Calculated properties

1. Ti2Mn2CoIrSi2 (space group P-4m2): DFT-r2SCAN principal component of the electric field gradient at the silicon site 0.22 ×10²¹ V/m²
2. YbAuBi (space group P63mc): r2SCAN+rVV10 principal component of the electric field gradient at the gold site 2.48 ×10²¹ V/m², Au quadrupolar asymmetry parameter ηQ 0.00, Au NQCC (absolute value) 32.9 MHz, highest zero-field quadrupole resonance frequency of the Au nuclei 16.4 MHz
3. CaIr₂Al₂ (space group P4/mbm, tetragonal): DFT-r2SCAN principal component of the electric field gradient at the iridium site -36.2 ×10²¹ V/m², Ir quadrupolar asymmetry parameter ηQ 0.33
4. NiRuRhPt (space group I4̄m2, tetragonal): DFT-r2SCAN principal component of the electric field gradient at the ruthenium site -0.61 ×10²¹ V/m²